First-principles data

Within DFT-r2SCAN, the Ti₃Mo/a-SiO₂ interface (remark: a learned potential made the glass) is found to have an effective workfunction Φ_eff of 3.861 eV and a Φ_m of the separated electrode of 3.519 eV.

Within DFT-r2SCAN, the crystalline Mo₃VC₄/a-ZrO₂ interface, interfacial oxygen 2 nm⁻² (remark: a learned potential made the glass) is found to have a Φ_m of the separated electrode of 5.045 eV and a work of adhesion W_ad for rigid separation of 2.758 J m-2.

Within r²SCAN+rVV10, Li₂AgSb(110) on SnO₂(100) is found to have a work per unit area to separate the interface into two free surfaces of 1.53 J m-2, a minimum atom–atom distance between film and substrate of 1.76 Å and an interface dipole barrier of -1.67 eV.

Fd-3m ZnAl2S4(110) on P4mm BaTiO3(110) was studied in r²SCAN+rVV10, where its work per unit area to separate the interface into two free surfaces equals 0.89 J m-2, its minimum atom–atom distance between film and substrate equals 1.73 Å and its interface dipole barrier equals 0.72 eV.

Ni(001) bonded to La-ended La₂SiO₅(010) was studied in r²SCAN+rVV10 with HSE06 band edges, where its n-type Schottky barrier equals 2.47 eV.

Within r²SCAN+rVV10 with HSE06 band edges, the Si(111)/PtS₂(0001) interface is found to have a valence-band edge of Si above that of PtS₂ of -0.51 eV and a conduction-band edge of Si above that of PtS₂ of -0.59 eV.

Within r²SCAN+rVV10, Ni(111) bonded to MgAl₂O₄(001) is found to have a vertical distance across the interface of 2.28 Å.

Within r²SCAN with HSE06 band edges, the PdGa–GaAs(110) interface (remark: this method failed its lab check) is found to have an n-type Schottky barrier of 0.82 eV and a p-type Schottky barrier of 0.41 eV.

the GaAs(110)/GaP(110) interface was studied in DFT-HSE06 (remark: this method missed its lab check), where its conduction-band edge of GaAs above that of GaP equals -0.30 eV.

Fm-3m YSb(100) on P-6m2 WC(10-10) was studied in r²SCAN+rVV10, where its work per unit area to separate the interface into two free surfaces equals 1.95 J m-2, its minimum atom–atom distance between film and substrate equals 2.29 Å and its work function of YSb minus that of WC equals -1.39 eV.

Within r²SCAN+rVV10, Pnma YScO3(001) on P-6m2 WC(10-11) (remark: an idealized interface; this method failed its lab check) is found to have an inverse interface capacitance 1/C_i (ions relaxed) of -0.7 m²/F and an interface contribution to EOT (relaxed ions) of -0.2 Å.

a PbHfO₃/PbSnO₃ heterostructure on BaSnO₃(001) was studied in a dielectric-dependent hybrid + SOC, where its valence-band edge of PbHfO₃ above that of PbSnO₃ equals 0.290 eV, its computed energy gap of PbHfO₃ equals 3.327 eV and its computed energy gap of PbSnO₃ equals 2.989 eV.

AgMg(110) bonded to MoSi-ended Mo₃Si(001) was studied in r²SCAN+rVV10, where its reversible work per unit area to separate the interface into two free surfaces equals 2.56 J m-2, its W_adh (upper limit 2 × metal surface energy) equals 2.18 J m-2, its contact angle equals 0 degrees and its vertical distance across the interface equals 2.36 Å.

Within DFT-r2SCAN, the Nb₃Be/a-Al₂O₃ interface (remark: a learned potential made the glass) is found to have a Φ_m of the separated electrode of 3.836 eV and a work of adhesion W_ad for rigid separation of 2.826 J m-2.

the Cu₃Ca/a-SiO₂ interface was studied in DFT-r2SCAN (remark: a learned potential made the glass), where its effective workfunction Φ_eff equals 3.205 eV, its Φ_m of the separated electrode equals 2.568 eV and its work of adhesion W_ad for rigid separation equals 2.090 J m-2.

P4/nmm ZrSiSe(001) on P63/mmc K3Sb(0001) was studied in r²SCAN+rVV10 (remark: this method failed a lab check: work of separation), where its work per unit area to separate the interface into two free surfaces equals 0.53 J m-2.

the Sr₂Ta₂O₇(010)/Bi₂O₂Se(103) interface was studied in r²SCAN+rVV10 with HSE06 band edges, where its valence-band edge of Sr₂Ta₂O₇ above that of Bi₂O₂Se equals -2.45 eV.

Within r²SCAN+rVV10, InAs(110) on CuInTe₂(110) is found to have a reversible work per unit area to separate the interface into two free surfaces of 1.12 J m-2, a d_min across the interface of 2.35 Å and an interface dipole potential step of -0.04 eV.

HoMg(111) on CaAg(010) was studied in r²SCAN+rVV10, where its work per unit area to separate the interface into two free surfaces equals 1.61 J m-2, its minimum atom–atom distance between film and substrate equals 2.78 Å and its work function of HoMg minus that of CaAg equals 0.04 eV.

Ni₂Si(101) on hexagonal BN(0001) was studied in r²SCAN+rVV10 (remark: this method failed a lab check: work of separation), where its work per unit area to separate the interface into two free surfaces equals 0.51 J m-2.

the SnSb₂Te₄/SnSe₂ vdW heterojunction was studied in HSE06 with r²SCAN's spin-orbit shift (remark: unreliable, as it has next to no gap), where its computed energy gap of SnSe₂ equals 1.452 eV and its computed energy gap of SnSb₂Te₄ equals 0.585 eV.

SrSi on H-terminated diamond(001) was studied in DFT-r2SCAN, where its specific interfacial energy equals 0.61 J m-2.

Ta(110) bonded to NbO(110) was studied in r²SCAN+rVV10, where its reversible work per unit area to separate the interface into two free surfaces equals 3.91 J m-2, its W_adh (upper limit 2 × metal surface energy) equals 3.91 J m-2, its contact angle equals 68 degrees and its vertical distance across the interface equals 1.52 Å.

Within r²SCAN with HSE06 band edges, ScZn on Si(001) (remark: this method failed its lab check) is found to have an n-type Schottky barrier of 0.14 eV and a p-type Schottky barrier of 0.98 eV.

Within r²SCAN+rVV10 with HSE06 band edges, KCl(100) covered by Sm(0001) (remark: this method failed a lab check: a barrier's change between two metals on one substrate; 4f levels left out) is found to have an n-type Schottky barrier of 1.01 eV and a p-type Schottky barrier of 5.59 eV.

Within r²SCAN+rVV10, BiGaO₃(001) on CaO₂(001) is found to have a work per unit area to separate the interface into two free surfaces of 0.55 J m-2, a minimum atom–atom distance between film and substrate of 2.31 Å and an interface dipole barrier of 0.31 eV.

Within r²SCAN+rVV10, Os(0001) bonded to Mo₂C(111) is found to have a reversible work per unit area to separate the interface into two free surfaces of 4.20 J m-2, a W_adh (upper limit 2 × metal surface energy) of 4.20 J m-2, a contact angle of 81 degrees and a vertical distance across the interface of 1.76 Å.

AuSn₄(001) on BaAu₂O₄(101) was studied in r²SCAN+rVV10 (remark: this method failed a lab check: work of separation), where its work per unit area to separate the interface into two free surfaces equals 2.46 J m-2.

Within dielectric-dependent PBE0, a-Dy₀.₆Ga₀.₄O₁.₅ on top of 4H-SiC (remark: a learned potential made the glass; 4f levels left out) is found to have a computed E_g,ins of 5.334 eV.

Within r²SCAN with HSE06 band edges, the Os₃Cr/a-HfSiO₄ interface (remark: a learned potential made the glass; doubtful) is found to have a p-type Schottky barrier of 4.187 eV.

Within r²SCAN+rVV10 with HSE06 band edges, the MgO(100)/Sr₄P₂O(001) interface is found to have a valence-band edge of MgO above that of Sr₄P₂O of -2.76 eV and a conduction-band edge of MgO above that of Sr₄P₂O of 2.02 eV.

a-Al₀.₈Ge₀.₂O₁.₆ on top of GaN was studied in r²SCAN with hybrid band edges (remark: a learned potential made the glass), where its VBO (barrier for holes) equals 1.279 eV.